According to PBEsol ΔSCF on r2SCAN+rVV10 geometries, an N atom (in C6H18N3Ti; bonded to 2 C and Ti; one of 3 alike) of the adsorbed product of the step O-H* + Ti(NMe2)4 → O-Ti(NMe2)3* + HNMe2 on 4H-SiC(0001) surface functionalized with one OH at each top-layer Si site (adsorbate coverage of 1.02 per nm²) (remark: its lab check passed, but had no case like this; an idealized termination; the product may have lower forms) has a N 1s core-level binding energy (CLBE, from the surface's pre-adsorption vacuum level, aligned to one measured peak) of 402.95 eV. At the HSE06 on r2SCAN geometries level, an In atom (bonded to 5 O; to 6 O without the defect; 3.21 Å from the defect) at interstitial H (charge -1; as H on metal; nearest metals In at 1.8 Å, In at 2.8 Å, Zn at 2.9 Å, Ga at 3.2 Å and In at 3.2 Å) in amorphous multicomponent oxide with In, Ga and Zn cations in a mole ratio of 10:1:1 (remark: such values missed their lab check, which had only other elements; a learned potential made the glass; usually not the lowest form at this charge; includes a lasting rearrangement of the glass) shows a ¹¹⁵In nuclear quadrupole coupling constant (C_Q) of 243 MHz. At the RPBE on rescaled r2SCAN geometries level, O hopping between interstitial positions in tantalum carbide (Ta2C) in P-3m1, No. 164 (remark: not checked against measurements) shows a migration barrier for 3D diffusion without ZPE correction of 4.33 eV and a 3D diffusion barrier with r2SCAN zero-point correction of 4.27 eV. At the DFT-HSE06 level, the Ca–Li complex (Ca_Ga–Li_i) in gallium nitride (GaN) (most stable geometry for each charge state) (remark: not checked against measurements) shows a P_min (q = 0), lowest principal value of the elastic dipole tensor P_ij (P > 0 for expansion) of 16.5 eV, a median of the three elastic dipole tensor eigenvalues for the defect with charge 0 (positive when the crystal tends to expand) of 20.5 eV and a P_1 in the 0 charge state (elastic dipole principal values ordered P_1 ≥ P_2 ≥ P_3, positive for dilatation of the crystal) of 21.5 eV. According to DFT-PBEsol, RP-phase Sr3Zr2O7 ((001) film, 0% equibiaxial in-plane strain, Cmc2₁ phase, axes of the ideal RP cell labelled so that a ≤ b) (remark: the same calculation in r2SCAN+rVV10 missed its lab check; r2SCAN+rVV10 missed a lab check of how strain shifts anatase's soft mode) has a wavenumber of the soft transverse optical phonon polarised along a of 94 cm-1, a polar soft-mode frequency ω_SM along b of 94 cm-1, an a-axis soft-mode contribution normalized to the a-axis ionic dielectric constant of 0.14, a fraction of the b-axis ionic permittivity due to the soft mode of 0.14 and a fractional soft-mode contribution to ε_ion along c of 0.24. At the DFT-HSE06 level, a substitutional As impurity at the S site in orthorhombic Sb2S3 (Wyckoff position 4c, coordinated by 3 Sb at an average distance of 2.72 Å) (remark: a further charge may be stable; not checked against measurements) shows a maximum stable charge state, q_max of 5 e and a lowest stable charge state of -1 e. According to rev-vdW-DF2, the band of the Hf-Cl stretch of Cl bonded to Hf (one mode per cell) at the reacting site before the step O-H* + (O)2HfCl2* → (O)3HfCl* + HCl (earlier: HfCl4 binds at O-H and loses Cl as HCl, then the grafted group loses Cl as HCl to another O-H) on hydroxylated α-Al2O3(0001), with 15.3 bridging OH per nm² (1.4 nm² cell) has an average length of the stretching bonds of 2.415 Å. According to r2SCAN+rVV10, TiSi2(C54)(001), rearranged from the bare surface, at 30.6 adsorbed F per nm² (A = 1.57 nm² per surface cell) (remark: a rebuilt layer, which a real surface needn't reach; from a provisional projection) has a mean ICOHP of the intact back bonds to Si, Ti before the modification (surface Si bonded to 1 F of the added atoms) of -2.84 eV and a mean ICOHP of the intact back bonds to Si, Ti after the modification (surface Si bonded to 1 F of the added atoms) of -2.97 eV. At the PBEsol ΔSCF on r2SCAN+rVV10 geometries level, a C atom (bonded to 3 H and Ga, and to Al of the surface; C-Ga 2.00 Å, C-surface Al 2.13 Å) of intact adsorbed GaMe3 on AlN(0001), with three F for every four top Al atoms (coverage 1.00 per nm²) (remark: its lab check passed, but had no case like this; the slab has an unscreened polarization field; the slab's own field lowers the top's lines by roughly 0.55 eV against the substrate's; at best metastable, as a reacted form is lower; a bond of the surface opens) shows a C 1s core-level binding energy (CLBE, from the surface's pre-adsorption vacuum level, aligned to one measured peak) of 290.30 eV. According to LAK on r2SCAN geometries, an O atom (bonded to 1 In and 2 Ga; to 1 In and 3 Ga without the defect; 3.92 Å from the defect) at an O vacancy with one H 2.6 Å away (charge -1; as H on metal; the missing O was bonded to 2 In and 1 Ga; the metals nearest to the vacant site are In at 1.4 Å, In at 1.9 Å, Ga at 2.2 Å, In at 3.4 Å and In at 3.4 Å) in a-InGaO (In:Ga = 2:1) (remark: such values missed their lab check; a learned potential made the glass; metals trap two of the electrons, and in HSE06 such forms are almost never as stable as charge +1; the sign means little, as η is near 1) has a nuclear quadrupole coupling constant C_Q of ¹⁷O of 3.04 MHz. At the rev-vdW-DF2//r2SCAN+rVV10 level, the etch step (*Si)(*SiH)2SiH + Br(g) → (*Si)(*SiH)2Si• + HBr(g) (Br• taking H) on Si(110) with a single hydrogen atom chemisorbed on each first-layer silicon atom (1.25 nm² slab model) (remark: not checked against measurements) shows a desorption energy of the gas-phase product of 0.36 eV. According to r2SCAN+rVV10, one H2O molecule in a-TiSi2O6 (at one cell's bottleneck, in a ring of 4 Ti, 6 Si and 10 O atoms, centred 2.05 Å from the nearest atom of the undisturbed glass, closest contact H to O 1.82 Å) (remark: not checked against measurements; a learned potential made the glass; a lower path may be missing) has an activation energy for permeation, from the gas phase to the top of the easiest path through the glass of 0.05 eV, an overall diffusion barrier along the optimal minimum-energy path (MEP) through the glass, referenced to the lowest-energy site of 1.18 eV and a zero-point energy correction to the permeation barrier of 0.11 eV. According to LAK with a full core hole on r2SCAN geometries, an O atom (neighbours Zn at 1.92 Å (which has 4 O), Zn at 2.04 Å (4 O), Ga at 2.08 Å (4 O), In at 2.12 Å (5 O); 2.49 Å from the defect) at an O vacancy (charge 0; the missing O was bonded to 2 Ga and 2 Zn; nearest metals Ga at 1.5 Å, Ga at 1.6 Å, Zn at 2.5 Å, Zn at 2.8 Å and Zn at 3.3 Å) in amorphous In-Ga-Zn oxide (In:Ga:Zn = 1:1:4) (remark: such values missed their lab check; a learned potential made the glass; includes a lasting rearrangement of the glass) has a ΔE_onset (O K-edge XAS, relative to the same atom without the defect) of -0.28 eV and an E_centroid(with defect) − E_centroid(without defect) for the same atom's O K-edge absorption of -0.11 eV. According to harmonic transition-state theory on RPBE//rev-vdW-DF2, H transfer to the surface (SiH2I2* → SiHI2* + H*) on the Si-terminated CoSi2(111) slab with a preadsorbed Co layer of 5.4 atoms nm⁻² (lateral cell area: 1.12 nm²) (remark: an adsorbed state may be short-lived; it may split as it lands; no saddle was found on the path) has a log10 k_f(200 °C) in s⁻¹ of 13.0, a log10 k_f(300 °C) in s⁻¹ of 13.1 and a log10 k_f(400 °C) in s⁻¹ of 13.1. At the PBEsol on r2SCAN+rVV10 geometries level, a freestanding HfO2 membrane with (100) faces and 6 cation layers, derived from the polar oIII polymorph (Pca2_1) (polar axis along c, 1×2 supercell, clean surfaces, 1 Ca substituting for Hf in the outermost cation layer, 1 O vacancy, both per 51 Å² supercell) (remark: not checked against measurements; the doped film is only metastable) shows a Ca solution energy with rock-salt CaO as the Ca source and monoclinic HfO2 as the sink of -0.224 eV per Ca and a doping-induced shift of the dopant-side vacuum level relative to the far-side vacuum level of -0.87 eV. According to ωB97M-V//r2SCAN+rVV10, the reaction Cu* + Cl* + HI(g) → CuI* + HCl(g) at a top Cu atom (originally bonded to 3 Cl) on (110) surface of CuCl (A = 1.60 nm² per surface cell) (remark: not checked against measurements; the whole slab distorted, so it may not be the real surface) has a ligand uptake energy (negative = exothermic) of -0.56 eV. According to PBEsol on r2SCAN+rVV10 geometries, NaCl-type CaO with 1 Mg substituted for Ca per 16 formula units (relaxed to zero stress in Im-3m, pseudocubic axes chosen a ≤ b ≤ c) (remark: not checked against measurements) has a mean Born effective charge Z*_aa of O of -2.34 e, a bb component of the Born effective charge tensor averaged over O sites of -2.34 e and a site-averaged BEC of O along c of -2.34 e. According to r2SCAN+rVV10, the (101) crystal face of the monoclinic P21/c polymorph of ZrO2 (μ_H2O − E_H2O(gas) = -1.5 eV at 0 K, lowest-energy termination among those considered) (remark: not checked against measurements) has a surface water coverage of 4.8 H2O per nm². At the DFT-HSE06 level, a substitutional Mn impurity at the Y site in cubic Y2O3 in Ia-3, No. 206 (on Y bonded to 6 O at 2.28 Å on average, magnetization 3 μB per cell at charge +1 and 4 μB per cell at charge 0) (remark: such barriers missed their lab check, and real ones can be far lower) shows a non-radiative electron-capture barrier by Marcus theory, starting from charge state +1 of 0.75 eV. At the B3LYP-D4/C-PCM level, the second activated complex in the rupture of the Si–N bond of SiF3–NHSi(NH2)3 (a cluster mimicking silicon nitride) by HF2⁻ in aqueous medium (3 further explicit waters, etchant at 1 mol/L, associative path; at this point: Si-F forms) shows a Si-N bond distance (bond to the leaving group) of 1.753 Å, an abs(ν_imag) of 110 cm-1, a silicon–fluorine separation along the forming bond of 2.544 Å and an angle between the forming bond and the leaving-group bond of 81 degrees. At the LC-ωPBE level, a Ge dangling bond back-bonded to three Ge atoms near the SiO2/Ge(001) interface (0.7 Å into the Ge from interface 1, total charge 0, reaction: Ge• + HCl → Ge-Cl + H) (remark: one path at one site in one model; the released atom ends up bonded, not free; an end point may not be fully relaxed; the reactants have a lower arrangement; not checked against measurements) shows a ΔE_rxn of 0.09 eV. According to PBE0-D3(BJ)//ωB97X-D3(BJ), the reaction of HfH2(CH3O)2 with H2 to form HfH3(CH3O) and CH3OH in the gas phase (remark: the same calculation in ωB97M-V missed its lab check on transition metals' reaction enthalpies) has a ΔH_rxn at 298 K of 192.0 kJ mol⁻¹. At the DLPNO-CCSD(T)/CBS//B3LYP-D4 plus ωB97M-V/SMD solvation level, the reaction in which HO2⁻ in water oxidizes the silicon–silicon bond of the Si model cluster SiH(SiH3)2-SiH3 (1 additional explicit water molecule(s), etchant 1 mol/L, stepwise oxidation) (remark: this method missed its lab check; with so few waters the barrier may be far off) shows a maximum Gibbs energy rise from the reactants or any minimum to a later transition state at 25 °C of 33.3 kJ mol⁻¹ and a log10 of the per-bond transition state theory rate in s⁻¹ at 25 °C in 1 M etchant of 7.0. According to r2SCAN+rVV10, a free-standing (001) slab of antipolar orthorhombic (Pbca) ZrO2 with 6 cation layers (bare surfaces, (hkl) referred to 10.1 × 5.3 × 5.1 Å, 1 Ge-for-Zr substitution per 53 Å² cell, dopants in the outermost cation layer) (remark: this method missed its lab check) has a Ge dopant segregation energy referenced to the mid-film position, negative for favorable segregation of -1.094 eV per Ge.